First-principles data

According to CCSD(T) with measured sublimation enthalpies, the reaction MoCl4(g) + Si2H6(g) → Mo(s) + 2 SiCl2(g) + 3 H2(g) has a ΔH_r at 298 K of -0.84 eV. At the HSE06-D3(BJ)//r2SCAN+rVV10 level, the reaction O-GaCl2* + H2O → O-GaCl(OH)* + HCl (co-reactant's ligand exchange; following O-H* + GaCl3 → O-GaCl2* + HCl; the grafted Ga is bonded to one O and one OH of the surface) on amorphous InGaZnO₄ surface with 6.9 OH groups per square nanometer (calculated in a cell of 1.16 square nanometers) (remark: r2SCAN+rVV10 missed its lab check on barriers; one patch of a glass that a learned potential made; the barrier may be largely the molecule's release from another site) shows a transition-state energy above the adsorbed reactants of 1.18 eV, an energy of the activated complex with the isolated reactants taken as zero of 0.34 eV, a reverse activation barrier E_a,r with respect to the adsorbed products of 0.03 eV and an overall barrier height including desorption, max(E_j − E_i) over all states i and later states j of 1.62 eV.